Calculated properties

## Sr2PtZn (P21/m)
PBEsol results
Debye temperature ΘD from the average sound velocity: 185.6 K

## BaAgSi (Immm, No. 71)
PET-OMat-S (machine-learned potential) results
GH: 19.03 GPa
VRH Young's modulus: 49.38 GPa
Poisson's ratio (Hill): 0.297
polycrystalline longitudinal sound velocity: 3.517 km/s
shear sound speed (polycrystalline): 1.889 km/s
Debye temperature ΘD from the average sound velocity: 205.9 K

## ScPb2BiO6 (P21/c, No. 14), point defect Sc_Pb^{×}, 40-atom cell
HSE06 results
remark: doubtful
calculated maximum gap around the Fermi energy: 1.483 eV

## Sc8As3PSe4 (R-3m, No. 166)
r2SCAN+D3(BJ) results
remark: doubtful: it includes the strain energy of another functional's geometry
formation enthalpy: -1.8 eV per atom

## Ti2NbRh3 (P4/mmm, No. 123), (110) face, 6.2 Å film
PBEsol results
density of states within about 0.2 eV of the Fermi energy: 0.895 states/eV per atom

## Ag2InBS4 (I-4, No. 82), (100) face, 5.5 Å film
HSE06 results
calculated smallest direct gap: 2.129 eV

## Sc2MoAl3 (R-3m, No. 166), point defect Hf_Sc, 1 in 16
PET-MAD-S 1.6 (machine-learned potential) results
substitution energy E_sub: 0.0 eV

## Sr2CaPd4In3 (P-4m2, No. 115)
r²SCAN results
a: 4.734 Å
unit-cell parameter c: 10.93 Å

## PtPd2Te6 (P-3m1, No. 164), point defect Br_Te (site 2 of 3), 1 in 24
r²SCAN results
a: 4.058 Å
unit-cell parameter c: 15.98 Å
doped-site bond distance d_avg, averaged over the 3 nearest neighbours: 2.816 Å
relative variation of the volume per atom: 0.442 %

## Hf4AlP (I422)
HSE06 results
calculated energy band gap: 0.0 eV

## RbScGeBr6 (P312, No. 149), point defect Cd_Sc, 1 in 6
r²SCAN results
a: 7.079 Å
unit-cell parameter c: 7.575 Å
doped-site bond distance d_avg, averaged over the 6 nearest neighbours: 2.785 Å
relative variation of the volume per atom: -0.335 %

## CoPdAs6 (C2/m, No. 12), point defect O_i^{×}, 32-atom cell
r²SCAN results
displacement d_max of the most displaced host atom: 0.487 Å